First-principles data

Within DFT (r2SCAN), Nb<sub>6</sub>Mo<sub>5</sub>Ge (Immm) is found to have an average Nb Bader charge of 0.64 e, an average Mo Bader charge of -0.57 e and an average Ge Bader charge of -1.01 e.
Within DFT (r2SCAN), Np2AsH2Se (P-3m1) is found to have a formation energy of -1.2 eV atom⁻¹.
Cs2NaTiF6 (C2/m) was studied in r²SCAN+U, where its ΔE to next VB (same spin) equals 0.00 eV.
ThCr<sub>4</sub>Al<sub>8</sub> (I4/mmm) was studied in DFT (r2SCAN), where its G equals 84.7 GPa, its E equals 198 GPa, its Poisson ratio equals 0.17, its mass per unit volume equals 5.08 g cm⁻³, its bulk modulus −V(∂P/∂V) equals 98.2 GPa and its Ranganathan–Ostoja-Starzewski anisotropy index equals 0.08.
Li2BaAl2Ge2 (R-3m) was studied in DFT (r2SCAN), where its main component V<sub>zz</sub> of the EFG tensor at Li equals -0.06 ×10²¹ V/m², its quadrupole asymmetry parameter for lithium equals 0.00, its magnitude of C<sub>Q</sub>(Li) equals 0.061 MHz, its highest zero-field quadrupole resonance frequency of the Li nuclei equals 0.031 MHz, its main component V<sub>zz</sub> of the EFG tensor at Ba equals -2.16 ×10²¹ V/m² and its quadrupole asymmetry parameter for barium equals 0.00.
Ba<sub>2</sub>Ag<sub>2</sub>ZnO<sub>2</sub>Se<sub>2</sub> (Cmce) was studied in DFT (r2SCAN), where its C<sub>44</sub> equals 29.8 GPa, its C<sub>55</sub> equals 31.3 GPa and its C<sub>66</sub> equals 31.3 GPa.
Within DFT (r2SCAN), Ca<sub>2</sub>CuZn (P4/mmm) is found to have a wavelength of the dip in R(λ) of 470 nm and a reflectivity at the dip of 40 %.
Within DFT (r2SCAN), Ba<sub>4</sub>Pd<sub>4</sub>Si<sub>3</sub> (C2/c) is found to have a mean atomic volume of 26 Å^3/atom.
Within r²SCAN+rVV10, C<sub>12</sub>H<sub>12</sub>N<sub>2</sub>O<sub>5</sub> (P-1) is found to have an occupation n_2p per C atom of 2.7, a mean energy of the filled carbon 2p states measured from the valence band edge of -4.84 eV, an occupation n_1s per H atom of 0.7, a mean energy of the filled hydrogen 1s states measured from the valence band edge of -5.14 eV, an occupation n_2p per O atom of 4.4 and a mean energy of the filled oxygen 2p states measured from the valence band edge of -3.33 eV.
Mg4Ag3Sn (R-3m) was studied in DFT (r2SCAN), where its imaginary part of the dielectric constant due to interband transitions at 3 eV equals 6.4 and its imaginary part of the dielectric constant due to interband transitions at 5 eV equals 2.3.
CaLaNi<sub>4</sub> (F-43m) was studied in DFT (r2SCAN), where its occupation n_5d per La atom equals 2.9, its band center ε_5d − E<sub>F</sub> of occupied La states equals -2.51 eV, its occupation n_4f per La atom equals 0.3, its band center ε_4f − E<sub>F</sub> of occupied La states equals -1.73 eV, its occupation n_3d per Ni atom equals 8.9 and its band center ε_3d − E<sub>F</sub> of occupied Ni states equals -1.72 eV.
Sr<sub>3</sub>YCr<sub>2</sub>O<sub>8</sub> (P1) was studied in r²SCAN+U shifted to the HSE06 gap, where its refractive index n at 45° from [010] (λ = 589 nm) equals 2.09, its refractive index at 589 nm nearly normal to the ab plane equals 2.25 and its refractive index n at 46° from [010] (λ = 589 nm) equals 4.37.
Within r²SCAN+U, Tl<sub>3</sub>CdNp<sub>2</sub>O<sub>9</sub> (P-3m1) is found to have a nearest-neighbour bond length d(Np–O) of 2.00 Å, a nearest-neighbour bond length d(Cd–O) of 2.28 Å and a nearest-neighbour bond length d(Tl–O) of 2.94 Å.
CoNi<sub>3</sub> (Pmm2) was studied in DFT (r2SCAN), where its nearest-neighbour bond length d(Co–Ni) equals 2.45 Å and its shortest Ni–Ni bond length equals 2.45 Å.
GdYPt<sub>4</sub>Sn<sub>2</sub> (P-6m2) was studied in DFT (r2SCAN), where its DOS at the Fermi level equals 0.43 per eV per atom.
Within DFT (r2SCAN), LaZn9In2 (R-3m) is found to have a formation energy of -0.1 eV atom⁻¹.
FrMgAuS2 (Cmme) was studied in r²SCAN+rVV10 shifted to the HSE06 gap, where its refractive index along the a axis at 589 nm equals 2.32, its b-axis refractive index at 589 nm equals 2.24 and its RI at 589 nm (along c) equals 2.35.
Rb<sub>2</sub>CaBe<sub>2</sub>Se<sub>4</sub> (C2/m) was studied in r²SCAN+rVV10 shifted to the HSE06 gap, where its refractive index at 589 nm nearly normal to the ab plane equals 2.19, its refractive index n at 6° from [100] (λ = 589 nm) equals 2.23 and its b-axis refractive index at 589 nm equals 2.23.
MnPdCuAu (I-4m2) was studied in DFT (r2SCAN), where its occupation n_3d per Mn atom equals 5.5, its band center ε_3d − E<sub>F</sub> of occupied Mn states equals -3.63 eV, its occupation n_4d per Pd atom equals 9.5, its band center ε_4d − E<sub>F</sub> of occupied Pd states equals -3.37 eV, its occupation n_3d per Cu atom equals 9.8 and its band center ε_3d − E<sub>F</sub> of occupied Cu states equals -2.83 eV.
Within DFT (r2SCAN), CaYIn<sub>2</sub> (P4/mmm) is found to have an imaginary part of the dielectric constant due to interband transitions at 3 eV of 8.9 and an imaginary part of the dielectric constant due to interband transitions at 5 eV of 5.2.
Within r²SCAN shifted to the HSE06 gap, Ba<sub>2</sub>NpHfO<sub>6</sub> (C2/m) is found to have an index of refraction at 589 nm approximately perpendicular to the bc-plane of 2.02, a refractive index n at 4° from [010] (λ = 589 nm) of 2.02 and a RI at 589 nm (along c) of 2.03.
Within DFT (r2SCAN), Sr2NiPt3Ga4 (P-4m2) is found to have a hyperbolic bandwidth of 0.00 eV and an average interband contribution to Im(ε) in the 800–2500 nm range of 42.
Sr<sub>2</sub>LaAg<sub>6</sub> (P6/mmm) was studied in DFT (r2SCAN), where its L* value equals 83, its colour parameter a* equals -2, its CIELAB yellow-blue coordinate b* equals 8 and its colour coordinate C* (CIELAB) equals 8.
C3H8ClNO2 (P21/c) was studied in r²SCAN+rVV10, where its magnitude of C<sub>Q</sub>(Cl) equals 4.96 MHz and its highest zero-field quadrupole resonance frequency of the Cl nuclei equals 2.73 MHz.
Within r²SCAN+U+rVV10, Sr<sub>2</sub>VCl<sub>6</sub> (P2<sub>1</sub>/c) is found to have a m<sub>e</sub>* of 11.00 m₀.
Within DFT (r2SCAN), filled beta-Mn-type Mo<sub>3</sub>Pt<sub>2</sub>N is found to have an unscreened Drude plasma frequency ħω_p of 1.22 eV, a solar absorptance of an opaque sample of 34 %, a visible transmittance T<sub>vis</sub> at a film thickness of 10 nm of 10 % and an average interband contribution to Im(ε) in the 800–2500 nm range of 72.
SrCaNi<sub>2</sub>P<sub>2</sub> (P-3m1) was studied in DFT (r2SCAN), where its imaginary part of the dielectric constant due to interband transitions at 3 eV equals 4.8 and its imaginary part of the dielectric constant due to interband transitions at 5 eV equals 5.8.
Within DFT (r2SCAN), HfTi<sub>2</sub>AlC (P4/mmm) is found to have a magnitude of C<sub>Q</sub>(Ti) of 76.0 MHz, a highest zero-field quadrupole resonance frequency of the Ti nuclei of 16.3 MHz, a main component V<sub>zz</sub> of the EFG tensor at Al of 0.68 ×10²¹ V/m², a quadrupole asymmetry parameter for aluminum of 0.00, a magnitude of C<sub>Q</sub>(Al) of 2.42 MHz and a highest zero-field quadrupole resonance frequency of the Al nuclei of 0.725 MHz.
YOsB<sub>4</sub> (Pbam) was studied in DFT (r2SCAN), where its average interband contribution to Im(ε) in the 800–2500 nm range equals 20.
Within r²SCAN+rVV10, SnCl<sub>2</sub>·2H<sub>2</sub>O (P2<sub>1</sub>/c) is found to have a m<sub>e</sub>* of 1.40 m₀.
C<sub>12</sub>H<sub>16</sub>Br<sub>2</sub>MnN<sub>8</sub> (C2/c) was studied in r²SCAN+rVV10, where its on-site magnetic moment m_Mn equals 4.23 Bohr magnetons and its on-site magnetic moment m_Br equals 0.03 Bohr magnetons.
Within r²SCAN+rVV10, C9H16B10N2 (P-1) is found to have a computed smallest valence-to-conduction band separation at the same k-point of 4.03 eV.